{"compound": "Hf₀.₅Zr₀.₅O₂:Gd (Pca2₁, 12.5% cation-site substitution, 3.12% of O sites vacant for charge balance)", "system": "(111) film, +2% biaxial strain, Hf₁₄Zr₁₄Gd₄O₆₂ SQS cell, homogeneous polarization switching via Pbcm with O crossing the cation planes", "method": "r²SCAN+rVV10", "remark": "not checked against measurements; the polar phase is strongly distorted", "barrier height for polarization switching [meV per formula unit]": 180.8, "relative energy of the reversed state (initial state = 0, dopants not redistributed) [meV per formula unit]": 23.1, "½ΔP on switching, c-axis component [μC/cm2]": 73.8, "spontaneous polarization along the film normal [μC/cm2]": 41.7}